{"compound": "V2Fe", "space_group": "P-3m1", "system": "(10-10) surface, d_slab = 14.0 Å", "method": "HSE06", "remark": "doubtful: it includes the strain energy of another functional's geometry", "surface energy [J/m²]": 3.51}
{"compound": "Mg3La4Sc", "space_group": "P4/mmm", "system": "(110) surface, d_slab = 13.7 Å", "method": "HSE06", "remark": "doubtful: it includes the strain energy of another functional's geometry", "surface energy [J/m²]": 0.88}
{"compound": "CuPtSb", "space_group": "Cmce", "system": "(010) surface, 12.0 Å film", "method": "MACE-MPA-0 (machine-learned potential)", "surface energy [J/m²]": 0.60}
{"compound": "LaYPdCu", "space_group": "F-43m", "system": "(110) surface, d_slab = 10.0 Å", "method": "r²SCAN", "surface energy [J/m²]": 0.84}
{"compound": "BaMnP2S8", "space_group": "P-3", "system": "(11-20) surface, 8.7 Å film", "method": "r²SCAN", "surface energy [J/m²]": 0.44}
{"compound": "CaBiO2I", "space_group": "I4mm", "system": "(100) surface, 6.0 Å film", "method": "HSE06", "surface energy [J/m²]": 0.77}
{"compound": "LaIrGe", "space_group": "P213", "system": "(001) surface, 6.5 Å film", "method": "HSE06", "remark": "doubtful: it includes the strain energy of another functional's geometry", "surface energy [J/m²]": 1.34}
{"compound": "ZnSe", "space_group": "Pmmn", "system": "(010) surface, d_slab = 6.1 Å", "method": "PBEsol", "surface energy [J/m²]": 0.26, "lab value": "ZnSe (F-43m): surface energy = 0.6 J/m² ((110) face, fracture energy, fracture experiments)"}
{"compound": "CuBO2", "space_group": "I-42d", "system": "(110) surface, d_slab = 9.1 Å", "method": "SevenNet-0+D3(BJ) (machine-learned potential)", "surface energy [J/m²]": 0.79}
{"compound": "Zr4C3P", "space_group": "R-3m", "system": "(11-20) surface, d_slab = 6.7 Å", "method": "vdW-DF-cx", "remark": "doubtful: it includes the strain energy of another functional's geometry", "surface energy [J/m²]": 3.02}
{"compound": "V5Se2S2", "space_group": "C2/m", "system": "(001) surface, 6.4 Å film", "method": "PBEsol", "surface energy [J/m²]": 0.88}
{"compound": "α-Sr2VO4", "space_group": "I4/mmm", "system": "(100) surface, d_slab = 9.4 Å", "method": "MACE-MPA-0 (machine-learned potential)", "surface energy [J/m²]": 0.86}